With rev-vdW-DF2//r²SCAN+rVV10, we obtain for the reaction O-[C6H11]* + MoO2Cl2 → O-MoOCl2(O[C6H11])* at a full inhibitor layer of 3-hexyne (bound by hexyne + H* → C6H11*; 2.5 per nm²) on a-HfO₂ with a surface OH coverage of 6.7 per nm² (in-plane cell area 1.19 nm²) (remark: not checked against measurements; from a constrained structure, not a true saddle; one patch of a glass that a learned potential made) a transition-state energy referenced to the reactants at infinite separation of 1.09 eV and a transition-state energy relative to the adsorbed state of 1.41 eV.

With HSE06-D3(BJ)//r²SCAN+rVV10, we obtain for the reaction O-H* + MoO2Cl2 → O-MoO2Cl* + HCl at a full inhibitor layer of hexamethyldisilazane (bound by SiMe3(NHSiMe3) + H* → SiC3H9* + SiC3H11N; 2.8 per nm²), less one molecule per cell, on a-SiO₂ with a surface OH coverage of 4.1 per nm² (in-plane cell area 1.45 nm²) (remark: not checked against measurements; one patch of a glass that a learned potential made; the slab has a lower form) a transition-state energy referenced to the reactants at infinite separation of 0.20 eV, a transition-state energy relative to the adsorbed state of 0.86 eV, a reaction energy to the adsorbed products, relative to the separated reactants of -0.38 eV and a ΔE_rxn (separated reactants → separated products) of 0.02 eV.

With r²SCAN+rVV10, we obtain for the reaction MoCp2H2 → MoH(C5H5)2* + H* (MoCp2H2 = bis(cyclopentadienyl)dihydridomolybdenum) at a full inhibitor layer of acetic acid (bound by AcOH → C2H3O* + O* + ½ H2; 3.9 per nm²) on clean (110) facet of Mo (in-plane cell area 1.54 nm²) (remark: not checked against measurements; a higher saddle may lie on the way; a spectator ligand has slipped on or left its metal) a transition-state energy referenced to the reactants at infinite separation of -0.07 eV, a transition-state energy relative to the adsorbed state of 0.05 eV and an ETS(inhibited) − ETS(uninhibited), each at its best site of 3.20 eV.

With rev-vdW-DF2//r²SCAN+rVV10, we obtain for the reaction RuCpEt(CO)2 → Ru(C5H5)Et(CO)* + CO (RuCpEt(CO)2 = dicarbonyl(cyclopentadienyl)(ethyl)ruthenium) at a full inhibitor layer of acetic acid (bound by AcOH + NH2* → C2H3O2* + NH3; 4.3 per nm²), less one molecule per cell, on non-crystalline Si₃N₄ with 4.3 surface NH₂ and 4.3 surface NH per square nanometer (in-plane cell area 1.16 nm²) (remark: not checked against measurements; an unconfirmed saddle; its edge-sharing tetrahedra may be unusually reactive; one patch of a glass that a learned potential made; the slab has a lower form) a transition-state energy referenced to the reactants at infinite separation of 1.72 eV, a transition-state energy relative to the adsorbed state of 2.44 eV and an ETS(inhibited) − ETS(uninhibited), each at its best site of 0.26 eV.

With optB88-vdW//r²SCAN+rVV10, we obtain for the reaction HfCp(NMe2)3 → C11H22HfN3* + H* (by C-H scission; HfCp(NMe2)3 = (cyclopentadienyl)tris(dimethylamido)hafnium) at a full inhibitor layer of thiophene (bound by thiophene → C4H4S*; 2.5 per nm²), less one molecule per cell, on clean (0001) facet of Ru (in-plane cell area 1.57 nm²) (remark: not checked against measurements) a transition-state energy referenced to the reactants at infinite separation of -0.74 eV, a transition-state energy relative to the adsorbed state of 0.48 eV, an ETS(inhibited) − ETS(uninhibited), each at its best site of 1.44 eV and a reaction energy to the adsorbed products, relative to the separated reactants of -1.04 eV.

Calculations on the reaction [CHO2]* + MoO2Cl2 → Cl* + [CHO2]MoO2Cl* at a full inhibitor layer of HCOOH (bound by HCOOH + OH* → CHO2* + H2O; 4.5 per nm²) on a-Al₂O₃ with a surface OH coverage of 7.2 per nm² (in-plane cell area 1.11 nm²) with optB88-vdW//r²SCAN+rVV10 (remark: not checked against measurements; an unconfirmed saddle; one patch of a glass that a learned potential made; the slab has a lower form) yield a transition-state energy referenced to the reactants at infinite separation of 0.32 eV and a transition-state energy relative to the adsorbed state of 1.39 eV.

Calculations on the reaction [C5H9O2]* + Hf(NMe2)4 → NMe2* + [C5H9O2]Hf(NMe2)3* (Hf(NMe2)4 = tetrakis(dimethylamido)hafnium) at a full inhibitor layer of pivalic acid (bound by tBuCOOH → C5H9O2* + ½ H2; 3.4 per nm²) on clean (111) facet of Cu (in-plane cell area 1.48 nm²) with r²SCAN+rVV10 (remark: not checked against measurements; from a constrained structure, not a true saddle) yield a transition-state energy referenced to the reactants at infinite separation of 1.28 eV and a transition-state energy relative to the adsorbed state of 1.90 eV.

Calculations on the reaction Mo(NMe2)4 → C8H23MoN4* + H* (by C-H scission; Mo(NMe2)4 = tetrakis(dimethylamido)molybdenum) at a full inhibitor layer of acetic acid (bound by AcOH → C2H3O2* + ½ H2; 7.4 per nm²) on clean (110) facet of W (in-plane cell area 1.48 nm²) with r²SCAN+rVV10 (remark: not checked against measurements; from a constrained structure, not a true saddle; the inhibitors move aside, over an unknown barrier) yield a transition-state energy referenced to the reactants at infinite separation of 4.11 eV, a transition-state energy relative to the adsorbed state of 4.66 eV and an ETS(inhibited) − ETS(uninhibited), each at its best site of 8.50 eV.